DFT results

A surface Zr atom (bonded to 6 O, and to Cl of the adsorbate; 1.3 Å below the adsorbate-free surface's top heavy atom; one of 4 alike) beside reacted Si2Cl6 (split into Cl4Si2 (on O and Zr) and 2 × Cl (on Zr)) on clean (-111)-oriented monoclinic ZrO2 surface (coverage 0.75 per nm²) was studied in r²SCAN ΔSCF on r²SCAN+rVV10 geometries (remark: its lab check passed, but had no case like this; its calibration, in a metal, may not carry over; other products may be lower; less sure for a transition metal in a compound), where its Zr 3d5/2 XPS peak position on a binding-energy scale zeroed at the adsorbate-free surface's vacuum level and calibrated with one measured line equals 186.72 eV.